According to PBE, the H₃CO–Si–CH₂–Si–H surface dimer has a combined strain and steric hindrance energy of 0.26 eV per dimer and an ionization energy (IE) of 3.62 eV.